Simulation summary

pristine RuAl(110), surface Al atom (bonded to 6 Ru and 3 Al, and to In of the adsorbate; 0.2 Å below the adsorbate-free surface's top heavy atom) beside intact adsorbed InMe3, surface coverage 1.00 nm⁻²
functional: r2SCAN ΔSCF on r2SCAN+rVV10 geometries
remark: its lab check passed, but had no case like this; its calibration, in a metal, may not carry over; at best metastable, as a reacted form is lower
Al 2p3/2 core-level binding energy relative to E$_{F}$ (calibrated against one experimental peak): 71.54 eV

F-terminated amorphous Al$_{2}$O$_{3}$ (7.2 F nm⁻²), surface Al atom (bonded to 3 O and F, and to Cl of the adsorbate; 3.0 Å below the adsorbate-free surface's top heavy atom) beside reacted HfCl4 (split into Cl3Hf (on F and O) and Cl (on Al)), surface coverage 0.90 nm⁻²
functional: r2SCAN ΔSCF on r2SCAN+rVV10 geometries
remark: its lab check passed, but had no case like this; one small patch, and a learned potential made the glass; the surface is metastable, as it has a lower form; its calibration, in a metal, may not carry over; other products may be lower
E$_{B}$(Al 2p3/2) (adsorbate-free surface E$_{vac}$ = 0, calibrated to one experimental line): 81.05 eV